Computed values

amorphous InGaZnO4 of low density (4.75 g/cm³), Zn atom (bonded to 4 O at 1.94 to 2.04 Å), defect-free, quenched sample 3 / r2SCAN with semicore states (remark: such values missed their lab check; a learned potential made the glass; the sign means little, as η is near 1) / ⁶⁷Zn quadrupole coupling constant (C_Q) 20.5 MHz
amorphous Ga-Zn oxide (Ga:Zn = 1:2), Zn atom (bonded to 4 O; 3.15 Å from the defect) at interstitial H (charge +1; as a hydroxyl; nearest metals Zn at 2.5 Å, Zn at 2.5 Å, Zn at 2.7 Å, Zn at 2.9 Å and Zn at 3.2 Å) / HSE06 on r2SCAN geometries (remark: such values missed their lab check; a learned potential made the glass; includes a lasting rearrangement of the glass) / ⁶⁷Zn quadrupole coupling constant (C_Q) -13.5 MHz
amorphous mixed oxide of indium, gallium and zinc in the atomic proportions 2:2:1, Zn atom (bonded to 4 O; 2.93 Å from the defect) at interstitial H (charge +1; as a hydroxyl; nearest metals Zn at 2.4 Å, In at 2.4 Å, Zn at 2.6 Å, Ga at 2.7 Å and Zn at 2.9 Å) / r²SCAN (remark: such values missed their lab check; a learned potential made the glass) / ⁶⁷Zn quadrupole coupling constant (C_Q) -15.0 MHz / ηQ 0.77
amorphous mixed oxide of indium, gallium and zinc in the atomic proportions 1:3:6, Zn atom (neighbours O at 1.91, 1.96 and 2.01 Å; H at 1.71 Å; nearest metal Zn at 2.89 Å; 1.71 Å from the defect) at interstitial H (charge -1; as H on metal; nearest metals Zn at 1.7 Å, In at 1.8 Å, In at 2.7 Å, Zn at 3.3 Å and In at 3.4 Å) / r²SCAN (remark: such values missed their lab check; a learned potential made the glass; usually not the lowest form at this charge; the sign means little, as η is near 1) / ⁶⁷Zn quadrupole coupling constant (C_Q) 19.6 MHz / ηQ 0.96
amorphous mixed oxide of indium, gallium and zinc in the atomic proportions 3:1:2, Zn atom (bonded to 5 O; 3.92 Å from the defect) at an O vacancy holding two H (charge 0; as two H on metals; the missing O was bonded to 2 In, 1 Ga and 1 Zn; nearest metals In at 2.1 Å, In at 2.1 Å, Ga at 2.3 Å, Zn at 2.8 Å and Ga at 3.3 Å) / HSE06 on r2SCAN geometries (remark: such values missed their lab check; a learned potential made the glass; includes a lasting rearrangement of the glass; the sign means little, as η is near 1) / ⁶⁷Zn quadrupole coupling constant (C_Q) -26.7 MHz
amorphous mixed oxide of indium, gallium and zinc in the atomic proportions 2:1:2, Zn atom (bonded to 4 O; 3.91 Å from the defect) at an O vacancy (charge 0; the missing O was bonded to 2 In and 2 Zn; nearest metals Zn at 1.8 Å, In at 1.9 Å, Zn at 2.2 Å, In at 2.5 Å and In at 2.9 Å) / LAK on r2SCAN geometries (remark: such values missed their lab check; a learned potential made the glass; it may ionize in a larger cell) / ⁶⁷Zn quadrupole coupling constant (C_Q) -25.1 MHz
amorphous mixed oxide of indium, gallium and zinc in the atomic proportions 1:1:4, Zn atom (with a share of the trapped electrons; neighbours O at 1.96, 2.00 and 2.08 Å; nearest metal Zn at 2.58 Å; 5.12 Å from the defect) at interstitial H (charge -1; as a hydroxyl; nearest metals Zn at 2.5 Å, In at 2.5 Å, Zn at 2.6 Å, Zn at 2.6 Å and In at 2.7 Å) / r²SCAN (remark: such values missed their lab check; a learned potential made the glass; it may ionize in a larger cell; metals trap two of the electrons, and in HSE06 such forms are almost never as stable as charge +1; includes a lasting rearrangement of the glass) / ⁶⁷Zn quadrupole coupling constant (C_Q) 21.2 MHz / ηQ 0.87
amorphous mixed oxide of indium, gallium and zinc in the atomic proportions 1:3:2, Zn atom (bonded to 5 O; to 4 O without the defect; 3.91 Å from the defect) at an O vacancy (charge 0; the missing O was bonded to 1 In, 1 Ga and 1 Zn; nearest metals Zn at 1.5 Å, Ga at 1.6 Å, In at 2.5 Å, Ga at 3.1 Å and Ga at 3.1 Å) / LAK on r2SCAN geometries (remark: such values missed their lab check; a learned potential made the glass; the sign means little, as η is near 1) / ⁶⁷Zn quadrupole coupling constant (C_Q) -10.4 MHz
amorphous In-Ga-Zn oxide (In:Ga:Zn = 5:1:3), Zn atom (bonded to 3 O and 1 H; to 4 O without the defect; 1.78 Å from the defect) at an O vacancy holding one H (charge -1; as H on metal; the missing O was bonded to 1 Ga and 2 Zn; nearest metals In at 1.6 Å, In at 1.8 Å, Zn at 1.9 Å, Zn at 3.5 Å and In at 3.6 Å) / r²SCAN (remark: such values missed their lab check; a learned potential made the glass; it may ionize in a larger cell; metals trap two of the electrons, and in HSE06 such forms are almost never as stable as charge +1) / ⁶⁷Zn quadrupole coupling constant (C_Q) -25.4 MHz / ηQ 0.80
amorphous mixed oxide of indium, gallium and zinc in the atomic proportions 1:2:1, Zn atom (bonded to 4 O at 1.91 to 2.10 Å), defect-free, quenched sample 2 / HSE06 on r2SCAN geometries (remark: such values missed their lab check; a learned potential made the glass) / ⁶⁷Zn quadrupole coupling constant (C_Q) 20.2 MHz
amorphous In-Zn oxide (In:Zn = 1:3), Zn atom (bonded to 4 O; 3.59 Å from the defect) at an O vacancy (charge +2; the missing O was bonded to 4 Zn; nearest metals Zn at 2.4 Å, Zn at 2.5 Å, Zn at 2.6 Å, Zn at 2.6 Å and Zn at 3.3 Å) / r²SCAN (remark: such values missed their lab check; a learned potential made the glass; includes a lasting rearrangement of the glass) / ⁶⁷Zn quadrupole coupling constant (C_Q) -26.8 MHz / ηQ 0.58
amorphous mixed oxide of indium, gallium and zinc in the atomic proportions 4:1:1, Zn atom (bonded to 5 O at 2.01 to 2.18 Å), defect-free, quenched sample 2 / r2SCAN with semicore states (remark: such values missed their lab check; a learned potential made the glass) / ⁶⁷Zn quadrupole coupling constant (C_Q) 27.1 MHz
amorphous mixed oxide of indium, gallium and zinc in the atomic proportions 1:1:2, Zn atom (bonded to 4 O; 2.91 Å from the defect) at interstitial H (charge -1; as a hydroxyl; nearest metals Zn at 2.3 Å, Zn at 2.5 Å, Zn at 2.6 Å, In at 2.9 Å and Zn at 2.9 Å) / r²SCAN (remark: such values missed their lab check; a learned potential made the glass; it may ionize in a larger cell; metals trap two of the electrons, and in HSE06 such forms are almost never as stable as charge +1; includes a lasting rearrangement of the glass) / ⁶⁷Zn quadrupole coupling constant (C_Q) 18.8 MHz / ηQ 0.89
amorphous In-Ga-Zn oxide (In:Ga:Zn = 5:1:6), Zn atom (bonded to 4 O; 2.36 Å from the defect) at interstitial H (charge -1; as a hydroxyl; nearest metals Zn at 2.4 Å, Zn at 2.5 Å, In at 2.6 Å, In at 2.6 Å and In at 3.1 Å) / HSE06 on r2SCAN geometries (remark: such values missed their lab check; a learned potential made the glass; it may ionize in a larger cell; metals trap two of the electrons, and in HSE06 such forms are almost never as stable as charge +1; includes a lasting rearrangement of the glass) / ⁶⁷Zn quadrupole coupling constant (C_Q) -28.8 MHz
amorphous In-Ga-Zn oxide (In:Ga:Zn = 4:2:3), Zn atom (neighbours O at 1.92, 1.98, 2.13 and 2.29 Å; H at 1.69 Å; nearest metal Ga at 2.99 Å; 1.69 Å from the defect) at interstitial H (charge -1; as H on metal; nearest metals Zn at 1.7 Å, In at 2.0 Å, Ga at 2.5 Å, Zn at 3.0 Å and In at 3.1 Å) / HSE06 on r2SCAN geometries (remark: such values missed their lab check; a learned potential made the glass; usually not the lowest form at this charge; includes a lasting rearrangement of the glass) / ⁶⁷Zn quadrupole coupling constant (C_Q) 18.1 MHz / ηQ 0.47
amorphous mixed oxide of indium, gallium and zinc in the atomic proportions 2:1:1, Zn atom (with a share of the trapped electrons; neighbours O at 1.92 and 1.95 Å; nearest metal Ga at 2.45 Å; 1.55 Å from the defect) at an O vacancy (charge 0; the missing O was bonded to 1 In, 1 Ga and 1 Zn; nearest metals Zn at 1.5 Å, Ga at 1.7 Å, In at 2.1 Å, Ga at 2.9 Å and Zn at 3.5 Å) / LAK on r2SCAN geometries (remark: such values missed their lab check; a learned potential made the glass) / ⁶⁷Zn quadrupole coupling constant (C_Q) 45.9 MHz / ηQ 0.47